Computed values

PBEsol run on cubic PdSn intermetallic (P213, No. 198) finished: DOS within ~0.2 eV of EF = 0.303 states/eV per atom
PBEsol run on trigonal aluminum indium gallium nitride Al2In3Ga3N8 (P3m1, No. 156) finished: lowest ω_opt(Γ) (< 0 if imaginary) = 46.07 cm⁻¹